{"formula": "rutile TiO2", "sg": "P42/mnm", "case": "Al on Ti's site next to interstitial H, charge -1, spin 1/2, about C1 symmetry, nucleus: Ti with 6 O at 1.87 to 2.05 Å, 2.89 Å from the atom with the most spin", "xc": "PBEsol on HSE06 geometries", "remark": "hardly checked against measurements for such a metal; much of the isotropic part may be the PAW potential's error; the orbital term is left out, and may be large", "isotropic hyperfine parameter a for ⁴⁷Ti [MHz]": 2.74}
{"formula": "tetragonal strontium titanate", "sg": "I4/mcm, No. 140", "case": "Pd on the Ti site (Pd_Ti), charge -2, spin 1, about Ci symmetry, nucleus: Ti with 6 O at 1.80 to 2.02 Å, 3.9 Å from the atom with the most spin, mean of 4 alike", "xc": "PBEsol on HSE06 geometries", "remark": "hardly checked against measurements for such a metal; much of the isotropic part may be the PAW potential's error; some of the distortion may be the host's own; the orbital term is left out, and may be large", "isotropic hyperfine parameter a for ⁴⁷Ti [MHz]": -4.06}